Sc2Mg2Zn15 [R-3m] by r2SCAN → wavelength (dip in reflectance) 720 nm, reflectance (dip in reflectance) 59 %
CuNi2La [#160] by r2SCAN → wavelength (dip in reflectance) 660 nm, reflectance (dip in reflectance) 53 %
AlZn2Hf [#123] by r2SCAN → wavelength (dip in reflectance) 690 nm, reflectance (dip in reflectance) 45 %
Al2Nb4CN [#164] by r2SCAN → wavelength (dip in reflectance) 480 nm, reflectance (dip in reflectance) 44 %